First-principles data

PBEsol predicts that Ag1 As1 Cu2 Te4 [Pmn2₁, #31] has an atomic volume of 27.2 Å^3/atom.
r2SCAN gives Cd2 Se1 Te2 Zn1 [I4̄m2, #119] an atomic volume of 30.8 Å^3/atom.
Stillinger-Weber (force field) gives Cd4 S6 Se1 Zn3 [R3m, #160] an atomic volume of 22.9 Å^3/atom.
optB88-vdW predicts that Au2 Mg3 Sc3 [P6̄2m, #189] has an atomic volume of 21.4 Å^3/atom.